Computed values

B2 MgSc [Pm-3m] / DFT-LDA / density of states within about 0.2 eV of the Fermi level 1.271 states/eV per atom / mean Fermi velocity 3.001 10⁵ m/s / Drude plasma energy (mean over directions) 4.238 eV / resistivity times mean free path, ρλ (mean over directions) 9.750 10⁻¹⁶ Ω m²